First-principles data

With DFT-r2SCAN, we obtain for β-VO(PO4) (at 300 K) a median phonon mean free path for heat conduction of 16 nm, a κ-weighted median phonon speed of 3.1 km/s and a median lifetime of heat-carrying phonons of 5.7 ps.
With r²SCAN+U, we obtain for monoclinic MnP2O8 (space group C2/c) (at 300 K) a median phonon mean free path for heat conduction of 39 nm, a κ-weighted median phonon speed of 3.5 km/s and a median lifetime of heat-carrying phonons of 10 ps.
Calculations on chalcopyrite Ga0.5Al0.5As (at 300 K) with DFT-r2SCAN yield a median phonon mean free path for heat conduction of 400 nm, a κ-weighted median phonon speed of 2.8 km/s and a median lifetime of heat-carrying phonons of 140 ps.
Calculations on cotunnite-type ThS2 (at 600 K) with DFT-r2SCAN yield a median phonon mean free path for heat conduction of 8.3 nm, a κ-weighted median phonon speed of 2.0 km/s and a median lifetime of heat-carrying phonons of 4.2 ps.
Calculations on orthorhombic KCu(CO3)F (space group Pmc2_1) (at 300 K) with DFT-r2SCAN yield a median phonon mean free path for heat conduction of 6.6 nm, a κ-weighted median phonon speed of 2.3 km/s and a median lifetime of heat-carrying phonons of 2.7 ps.
With DFT-r2SCAN, we obtain for LiNbO3-type PbZnO3 (space group R3c) (at 300 K) a median phonon mean free path for heat conduction of 46 nm, a κ-weighted median phonon speed of 2.4 km/s and a median lifetime of heat-carrying phonons of 17 ps.
With DFT-r2SCAN, we obtain for rhombohedral Ag2TiTeO6 (space group R3) (at 300 K) a median phonon mean free path for heat conduction of 5.3 nm, a κ-weighted median phonon speed of 2.2 km/s and a median lifetime of heat-carrying phonons of 2.5 ps.
With r²SCAN+rVV10, we obtain for tetragonal CuAlGeTe4 (space group I-4) (at 300 K) a median phonon mean free path for heat conduction of 79 nm, a κ-weighted median phonon speed of 1.7 km/s and a median lifetime of heat-carrying phonons of 41 ps.
Calculations on GaAl2As3 (space group Cc) (at 600 K) with DFT-r2SCAN yield a median phonon mean free path for heat conduction of 190 nm, a κ-weighted median phonon speed of 3.0 km/s and a median lifetime of heat-carrying phonons of 56 ps.
With DFT-r2SCAN, we obtain for Ba3In2(PO4)4 (space group P21/c) (at 600 K) a median phonon mean free path for heat conduction of 9.0 nm, a κ-weighted median phonon speed of 2.4 km/s and a median lifetime of heat-carrying phonons of 3.6 ps.
With DFT-r2SCAN, we obtain for Ba2YVO6 (space group Fm-3m) (at 300 K) a median phonon mean free path for heat conduction of 5.7 nm, a κ-weighted median phonon speed of 3.1 km/s and a median lifetime of heat-carrying phonons of 2.3 ps.
Calculations on Mg3WO6 (space group R-3) (at 300 K) with DFT-r2SCAN yield a median phonon mean free path for heat conduction of 29 nm, a κ-weighted median phonon speed of 3.4 km/s and a median lifetime of heat-carrying phonons of 7.3 ps.
With r²SCAN+rVV10, we obtain for Rb2CuTaSe4 (space group Fddd) (at 300 K) a median phonon mean free path for heat conduction of 11 nm, a κ-weighted median phonon speed of 1.4 km/s and a median lifetime of heat-carrying phonons of 7.2 ps.
Calculations on hexagonal BaHfSi3O9 (space group P-6c2) (at 600 K) with DFT-r2SCAN yield a median phonon mean free path for heat conduction of 15 nm, a κ-weighted median phonon speed of 2.7 km/s and a median lifetime of heat-carrying phonons of 4.4 ps.
With r²SCAN+rVV10, we obtain for orthorhombic Ba2SiS4 (space group Pnma) (at 300 K) a median phonon mean free path for heat conduction of 5.2 nm, a κ-weighted median phonon speed of 1.7 km/s and a median lifetime of heat-carrying phonons of 3.0 ps.
Calculations on orthorhombic barium titanium oxide (BaTi2O5) (space group Pnma) (at 600 K) with DFT-r2SCAN yield a median phonon mean free path for heat conduction of 8.2 nm, a κ-weighted median phonon speed of 2.9 km/s and a median lifetime of heat-carrying phonons of 3.4 ps.
With DFT-r2SCAN, we obtain for YSF (space group R-3m) (at 300 K) a median phonon mean free path for heat conduction of 27 nm, a κ-weighted median phonon speed of 2.9 km/s and a median lifetime of heat-carrying phonons of 7.9 ps.
Calculations on Gd2Si2O7 (space group Pnma) (at 600 K) with DFT-r2SCAN yield a median phonon mean free path for heat conduction of 27 nm, a κ-weighted median phonon speed of 2.9 km/s and a median lifetime of heat-carrying phonons of 7.5 ps.
With r²SCAN+U, we obtain for MnV2O6 (space group C2/c) (at 300 K) a median phonon mean free path for heat conduction of 6.2 nm, a κ-weighted median phonon speed of 2.5 km/s and a median lifetime of heat-carrying phonons of 3.1 ps.
Calculations on rhombohedral gallium sulfide (GaS) (space group R-3m) (at 300 K) with r²SCAN+rVV10 yield a median phonon mean free path for heat conduction of 100 nm, a κ-weighted median phonon speed of 2.5 km/s and a median lifetime of heat-carrying phonons of 34 ps.
With r²SCAN+rVV10, we obtain for rhombohedral zinc gallium chromium telluride (Zn2GaCr3Te8) (space group R-3m) (at 300 K) a median phonon mean free path for heat conduction of 150 nm, a κ-weighted median phonon speed of 2.1 km/s and a median lifetime of heat-carrying phonons of 58 ps.
With DFT-r2SCAN, we obtain for D022 VAl3 (space group I4/mmm) (at 300 K) a median phonon mean free path for heat conduction of 40 nm, a κ-weighted median phonon speed of 3.9 km/s and a median lifetime of heat-carrying phonons of 11 ps.
Calculations on monoclinic Zr3O3N2 (space group Cm) (at 300 K) with DFT-r2SCAN yield a median phonon mean free path for heat conduction of 76 nm, a κ-weighted median phonon speed of 3.5 km/s and a median lifetime of heat-carrying phonons of 18 ps.
Calculations on ZnGa2Se3S (space group P1) (at 600 K) with DFT-r2SCAN yield a median phonon mean free path for heat conduction of 59 nm, a κ-weighted median phonon speed of 2.3 km/s and a median lifetime of heat-carrying phonons of 23 ps.
Calculations on rhombohedral ThHTeI (space group R3m) (at 300 K) with r²SCAN+rVV10 yield a median phonon mean free path for heat conduction of 60 nm, a κ-weighted median phonon speed of 2.0 km/s and a median lifetime of heat-carrying phonons of 26 ps.
With DFT-r2SCAN, we obtain for tetragonal CdZnSi2P4 (space group I-4) (at 300 K) a median phonon mean free path for heat conduction of 410 nm, a κ-weighted median phonon speed of 3.2 km/s and a median lifetime of heat-carrying phonons of 94 ps.
With r²SCAN+rVV10, we obtain for orthorhombic tin telluride (SnTe) (space group Pnma) (at 300 K) a median phonon mean free path for heat conduction of 9.8 nm, a κ-weighted median phonon speed of 1.2 km/s and a median lifetime of heat-carrying phonons of 8.6 ps.
With r²SCAN+U, we obtain for ZnNi9O10 (space group P-1) (at 600 K) a median phonon mean free path for heat conduction of 35 nm, a κ-weighted median phonon speed of 3.6 km/s and a median lifetime of heat-carrying phonons of 8.4 ps.
With DFT-r2SCAN, we obtain for rhombohedral calcium gallium arsenide (CaGa2As2) (space group R-3m) (at 600 K) a median phonon mean free path for heat conduction of 14 nm, a κ-weighted median phonon speed of 2.3 km/s and a median lifetime of heat-carrying phonons of 5.7 ps.
With DFT-r2SCAN, we obtain for hexagonal Ni3N (at 300 K) a median phonon mean free path for heat conduction of 11 nm, a κ-weighted median phonon speed of 2.5 km/s and a median lifetime of heat-carrying phonons of 5.3 ps.
With r²SCAN+U, we obtain for rhombohedral KNiAsO4 (space group R-3) (at 300 K) a median phonon mean free path for heat conduction of 58 nm, a κ-weighted median phonon speed of 2.9 km/s and a median lifetime of heat-carrying phonons of 18 ps.
Calculations on murdochite-type Ni6MnO8 (space group Fm-3m) (at 300 K) with r²SCAN+U yield a median phonon mean free path for heat conduction of 120 nm, a κ-weighted median phonon speed of 3.7 km/s and a median lifetime of heat-carrying phonons of 30 ps.